Calculated properties

Crystal, Symmetry, Functional, Result
monoclinic IrMg₂Ca₈, C2/m, r2SCAN, distance between the nearest calcium and iridium atoms 2.80 Å; nearest-neighbour Ca–Ca distance 3.24 Å; distance between the nearest calcium and magnesium atoms 3.40 Å
triclinic SrAs₂Se₄, P1, r2SCAN+rVV10, distance between the nearest arsenic and selenium atoms 2.31 Å; distance between the nearest strontium and selenium atoms 3.04 Å
Pd5CuAl6, Cmmm, r2SCAN, distance between the nearest copper and aluminum atoms 2.61 Å; distance between the nearest palladium and aluminum atoms 2.62 Å
cubic ScNaRb₂Cl₆, Fm-3m, r2SCAN+rVV10, distance between the nearest scandium and chlorine atoms 2.47 Å; distance between the nearest sodium and chlorine atoms 2.67 Å; distance between the nearest rubidium and chlorine atoms 3.63 Å
TlLuMnSe3, Cmcm, r2SCAN+rVV10, distance between the nearest manganese and selenium atoms 2.47 Å; distance between the nearest lutetium and selenium atoms 2.81 Å; distance between the nearest thallium and selenium atoms 3.32 Å
triclinic C₄H₃₂Ca₃O₂₆P₂, P-1, r2SCAN+rVV10, distance between the nearest hydrogen and oxygen atoms 0.97 Å; distance between the nearest hydrogen and carbon atoms 1.09 Å; distance between the nearest carbon and oxygen atoms 1.26 Å; distance between the nearest phosphorus and oxygen atoms 1.53 Å; distance between the nearest calcium and oxygen atoms 2.30 Å
monoclinic BaScAs₂O₈, C2/m, r2SCAN, distance between the nearest arsenic and oxygen atoms 1.67 Å; distance between the nearest scandium and oxygen atoms 2.09 Å; distance between the nearest barium and oxygen atoms 2.75 Å
monoclinic LaSe₂F, Cm, r2SCAN, nearest-neighbour Se–Se distance 2.40 Å; distance between the nearest lanthanum and fluorine atoms 2.42 Å
rhombohedral Sn₃Ga₃In, R-3, r2SCAN, nearest-neighbour Ga–Ga distance 2.67 Å; distance between the nearest indium and gallium atoms 2.90 Å; distance between the nearest gallium and tin atoms 2.93 Å
Li2La2Rh4B, I4/mmm, r2SCAN, distance between the nearest rhodium and boron atoms 2.08 Å; distance between the nearest lithium and boron atoms 2.40 Å; distance between the nearest lanthanum and rhodium atoms 2.95 Å
rhombohedral MnTeO₂, R-3m, r2SCAN+U, distance between the nearest tellurium and oxygen atoms 2.09 Å; distance between the nearest manganese and oxygen atoms 2.17 Å
rhombohedral Zr₃CdK₂S₈, R3m, r2SCAN+rVV10, distance between the nearest zirconium and sulfur atoms 2.57 Å; distance between the nearest cadmium and sulfur atoms 2.63 Å; distance between the nearest potassium and sulfur atoms 2.95 Å